Computed values

* P21/c monoclinic phase of Hf0.5Zr0.5O2 with Nd dopants at 12.5% of cation sites and charge-neutralizing O vacancies at 3.12% of sites, fully relaxed, single Hf14Zr14Nd4O62 SQS: DFT-LDA ⟨ε^S⟩, static relative permittivity 18.6, smallest eigenvalue of the static εr tensor at zero strain change 15.9, intermediate principal static dielectric constant at constant strain 19.2, ε_max^S (static, largest principal value) 20.8
* wurtzite GaN, F interstitial defect, charge 0, spin 1/2, about Cs symmetry, nucleus: Ga with 4 N at 1.95 Å, 1.95 Å from the atom with the most spin, mean of 2 alike: r2SCAN on HSE06 geometries (remark: this charge is never the stable one; the isotropic part lacks core polarization; in a test radical the isotropic part was over 25% off the all-electron value) gallium-69 contact hyperfine constant -70.5 MHz, ⁶⁹Ga anisotropic hyperfine parameter b (A∥ = a + 2b) -2.14 MHz
* chlorine on the Al sublattice at the Σ5 (310)[001] symmetric tilt grain boundary in L1₂-ordered Al3Sc, solute coverage 1.89 atoms/nm²: r2SCAN meta-GGA minimum Cl–Al separation 2.25 Å, minimum Cl–Sc separation 2.58 Å, expansion normal to the boundary relative to the clean boundary 0.11 Å
* the gas-phase dissociative ionization e⁻ + Cu(dmap) → Cu + dmap⁺ (rearranged) + 2 e⁻, dmap: 1-dimethylamino-2-propoxo: PBE0-D3(BJ)//ωB97X-D3(BJ) (remark: not checked against measurements) Eth (thermochemical, 0 K) 7.74 eV
* reaction Al(acac)(CH3)2* → Al(CH3)2* + acac* on Ru(0001), acac: acetylacetonate: rev-vdW-DF2 (remark: this method missed its lab check; only an estimate, as no saddle converged; further bonds break past the saddle) transition-state energy referenced to the vapor-phase reactant -1.21 eV
* gas-phase dissociative electron attachment e⁻ + GaMe3 → GaMe2 + CH3⁻: B2GP-PLYP-D3(BJ)//ωB97X-D3(BJ) (remark: not checked against measurements) Eth (thermochemical, 0 K) 3.22 eV
* surface step NH3* + Cl* → NH2* + HCl* on the Hf/N-terminated (100) face of HfN: r2SCAN+rVV10//rev-vdW-DF2 (remark: the same calculation in rev-vdW-DF2 missed its lab check; the program warned about an electronic state; freeing the products takes more than this barrier; a lower minimum lies just before the saddle; a reactant or product has no intact minimum) ETS − EIS, with the reactants adsorbed separately as the initial state 2.09 eV
* AlN:Er (8.33 cat%), layered hexagonal structure with the layers fixed flat, fully relaxed, single Al44Er4N48 SQS: HSE06 on r2SCAN+rVV10 geometries (remark: not checked against measurements; 4f levels left out) ΔE_VBM with respect to the wurtzite phase (aligned at anion sites) 1.08 eV, lowest unoccupied level relative to that of the wurtzite phase, aligned at the anions 0.19 eV
* SiH4 adsorbed on bare NiSi(010), in the setting Pnma, whose b is the shortest axis, coverage 0.89 per nm², intact: r2SCAN+rVV10 (remark: the thin slab distorts; the surface is metastable, as it has a lower form; at best metastable, as a reacted form is lower in r2SCAN+rVV10) shortest Si-Ni bond length between adsorbate and surface 2.32 Å, shortest H-Ni bond length between adsorbate and surface 1.58 Å, largest Δd(Si-H) on adsorption 0.199 Å
* non-defect O atom near the interface of a-InGaZnO4 with an a-SiO2 overlayer, 0.8 Å into the amorphous InGaZnO4 from interface 1, total charge +1, reaction: O-H → H on another O, sought towards the channel's middle: r2SCAN + harmonic transition-state theory (remark: one path at one site in one model; may include a change elsewhere in the stack; only H's modes are counted, with one too many at the saddle; no tunnelling; not checked against measurements) forward H/D kinetic isotope effect at 125 °C 1.8, forward H/D kinetic isotope effect at 400 °C 1.3, KIE (kH/kD) of the reverse reaction at 125 °C 2.1, KIE (kH/kD) of the reverse reaction at 400 °C 1.5
* Si-terminated NbSi2(10-12) with one Nb atom 1.2 Å below the surface replaced by I, I displaced from the lattice site after relaxation: rev-vdW-DF2 (remark: a host atom moved far off its site) perpendicular height of iodine measured from the outermost atoms of the clean surface 0.66 Å, I off-centering distance 2.23 Å, shortest I–Si distance 2.83 Å, shortest I–Nb distance 2.93 Å, QTAIM charge of I -0.33 e, maximum host-atom displacement 1.24 Å
* polar orthorhombic (Pca21) HfO2 with Sr on 3.12% of the cation sites and compensating vacancies on 1.56% of the O sites, (111) film, -2% biaxial strain, one Hf31SrO63 SQS, lowest-barrier unconstrained switching path found, 32 f.u.: r2SCAN+rVV10 volume per cation at the transition state 32.88 Å3, computed band gap (at the transition state) 4.3 eV
* Li2AgIn intermetallic (F-43m, cubic): PBEsol + Boltzmann transport with electron-phonon scattering (remark: the same calculation in r2SCAN missed its lab check on Hall coefficients for a constant mean free path) weak-field ordinary Hall coefficient at 295 K 1.41 ×10⁻¹⁰ m³/C, Hall mobility limited by electron-phonon scattering at T = 295 K 19 cm²/Vs
* clean NiAl(110) surface, C atom (bonded to 3 F and C) of intact adsorbed CF3COOH, surface concentration Γ = 1.08 nm⁻²: r2SCAN ΔSCF on r2SCAN+rVV10 geometries (remark: not checked against measurements) C 1s CLS (reference: C bonded to 3 F and C in CF3COOH gas, adsorbate-free surface WF added) -2.87 eV, initial-state term of ΔEB(C 1s) relative to C bonded to 3 F and C in gaseous CF3COOH (adsorbate-free work function φ added to the surface EB) -0.47 eV, final-state term of the C 1s CLS (ref. C bound to 3 F and C in CF3COOH gas, adsorbate-free surface WF added) -2.40 eV
* a-In-Zn-O (cation ratio In:Zn = 1:3), O atom (bonded to 4 Zn; 3.08 Å from the defect) at interstitial H (charge -1; as H on metal; nearest metals Zn at 1.6 Å, Zn at 1.9 Å, In at 2.9 Å, Zn at 3.0 Å and Zn at 3.0 Å): LAK on r2SCAN geometries (remark: such values missed their lab check; a learned potential made the glass; usually not the lowest form at this charge; the sign means little, as η is near 1) ¹⁷O NMR quadrupolar coupling parameter C_Q 2.19 MHz
* aqueous Si-Si bond oxidation reaction Si(SiH3)(OH)2-SiH3 + H2SO5 (cluster model of silicon), 3 extra explicit H2O, preassociated etchant at 1 mol/L, concerted oxidation: ωB97M-V/SMD//B3LYP-D4 (remark: this method missed its lab check; the change with temperature is unreliable; B3LYP-D4 and ωB97M-V disagree, so the saddle may be misplaced) effective activation Gibbs energy at 80 °C (maximum rise above the lowest preceding minimum, reactants included) 136.4 kJ/mol, common logarithm of the transition-state theory (TST) rate per bond per second with 1 molar pre-associated etchant at 80 °C -7.3, effective activation Gibbs energy at 130 °C (maximum rise above the lowest preceding minimum, reactants included) 146.0 kJ/mol, common logarithm of the transition-state theory (TST) rate per bond per second with 1 molar pre-associated etchant at 130 °C -6.0
* amorphous Al2O3 with 7.2×10¹⁴ OH/cm², reaction O-H* + RuO4 → O-RuO3(OH)*, lateral cell area: 1.11 nm²: rev-vdW-DF2//r2SCAN+rVV10 (remark: r2SCAN+rVV10 missed its lab check on barriers; includes a surface proton's move; one patch of a glass that a learned potential made; other bonds change too; the slab has a lower form) ΔE‡ (from the adsorbed state) 1.24 eV
* OsSi (osmium silicide) (Pm-3m, cubic), off-stoichiometric, +0.2 at.% Si: r2SCAN + dilute-defect thermodynamics (remark: this method missed its lab check on diffusion in compounds; a lower path may exist; uses lower magnetic states in which it wasn't relaxed) Q2V,eff at 300 °C (E_f,2V + Em,2V) 4.71 eV, Arrhenius activation energy of diffusion by Os interstitials at 300 °C, including defect formation and migration 10.64 eV
* a free-standing (111) film of 4 cation layers cut from cubic (Fm-3m) HfO2, bare, held to its symmetry: one-shot HSE06 on r2SCAN+rVV10 orbitals and geometries (remark: not checked against measurements) parent bulk phase energy with the monoclinic (P21/c) bulk set to zero 238.1 meV per cation
* gas-phase reaction MoF6 + Si(NH2)(OSiH3)3 → Mo(NHSi(OSiH3)3)F5 + HF, second reactant: a molecular model of an amino group on oxide; surface modeled: silicon oxynitride: transition-state theory with Eckart tunneling on ωB97M-V//ωB97X-D3(BJ) (remark: not checked against measurements) log10 of the per-collision reaction probability at 100 °C in the high-pressure limit -16.3, log10 of the per-collision reaction probability at 200 °C in the high-pressure limit -14.4, log10 of the per-collision reaction probability at 300 °C in the high-pressure limit -13.1, log10 of the per-collision reaction probability at 400 °C in the high-pressure limit -12.3
* oxygen vacancy in amorphous InGaZnO4 (cooling rate 270 K/ps), mean value over samples: r2SCAN meta-GGA (remark: a learned potential made the glass; not checked against measurements) macroscopic migration barrier, highest saddle on the easiest long-range path minus deepest-site energy, q = +2 1.40 eV
* Si–N bond scission by aqueous HF/H3PO4 in the SiN_x model cluster Si(NH2)3-NH2, 3 extra explicit H2O, [preassociated etchant] = 1 M, associative mechanism: r2SCAN-D4/SMD//B3LYP-D4 (remark: this method missed its lab check; ωB97M-V's Si-N barriers are far below those from measured etch rates) effective activation Gibbs energy at 25 °C (maximum rise above the lowest preceding minimum, reactants and off-path minima included) 109.3 kJ/mol, common logarithm of the transition-state theory (TST) rate per bond per second with 1 molar pre-associated etchant at 25 °C -6.4
* reaction Al(N(CH3)2)(acac)* → Al(acac)* + N(CH3)2* on Al-terminated θ-CuAl2(001), acac: acetylacetonate: harmonic transition-state theory on RPBE//rev-vdW-DF2 (remark: the surface itself rearranges) log10 of the reverse rate constant in s⁻¹ at 300 °C, per site at unit coverages 10.3
* V_O near the a-HfO2/a-In3GaZn2O8 interface, 5.1 Å into the amorphous HfO2 from interface 1, total charge +2, reaction: H in the O vacancy + H on a nearby anion → the vacancy + H2: r2SCAN meta-GGA (remark: one path at one site in one model; not checked against measurements) reverse activation energy 0.55 eV